First-principles data

| formula | space group | method | remark | E_form [eV/atom] |
|---|---|---|---|---|
| Ta2Nb3WC6 | P3m1 | MACE-MPA-0 (machine-learned potential) | - | -0.45 |
| CsPbCO3F | P-6m2 | RPA@r²SCAN | - | -1.90 |
| In2Al3As5 | I-4m2 | TPSS | doubtful: it includes the strain energy of another functional's geometry | -0.36 |
| La6P2Se3S | C2 | r²SCAN+D4+SOC | doubtful: it includes the strain energy of another functional's geometry | -2.22 |
| CdZnTe2 | P3m1 | MACE-MPA-0 (machine-learned potential) | - | -0.48 |
| NiGe2 | Pnnm | SevenNet-0 (machine-learned potential) | - | -0.18 |
| TiNi4Pt | F-43m | SCAN+rVV10 | - | -0.44 |
| CsClF2 | Pnnm | PBEsol | - | -1.76 |
| Ca3Ag2Ge | P4/mmm | PBEsol | - | -0.41 |
| HgZn3Te4 | R3m | MACE-MPA-0+D3(BJ) (machine-learned potential) | - | -0.30 |
| Au4CuSn3 | Pmm2 | optPBE-vdW | - | -0.06 |
| Ga5AlP2As4 | R3 | r²SCAN+D3(BJ) | doubtful: it includes the strain energy of another functional's geometry | -0.48 |
| ZnIn4P4S | R3m | HSE06 | - | -0.43 |
| Y2Ni2Si | Immm | rev-vdW-DF2 | doubtful: it includes the strain energy of another functional's geometry | -0.68 |
| CsK4Cl5 | Immm | r²SCAN+D4 | - | -2.25 |
| MgPd5Al4 | P4/mmm | LDA | - | -0.90 |
| Cd5Cu | P4/mmm | PET-OMAD-S (machine-learned potential) | - | 0.02 |
| LaAuZn3 | I4mm | PBEsol | - | -0.44 |
| CaCuAg | Imma | MACE-MPA-0 (machine-learned potential) | - | -0.16 |
| HfPt2S3Se3 | Cm | vdW-DF3-opt2 | doubtful: it includes the strain energy of another functional's geometry | -0.74 |
| Rb2ZnBr4 | I4/mmm | PBEsol | - | -1.48 |
| Au3TaTe4 | P-43m | r2SCAN | - | -0.25 |
| TaAg | P4/mmm | AM05 | - | 0.33 |
| MgYNO | Pmc21 | r2SCAN | - | -2.30 |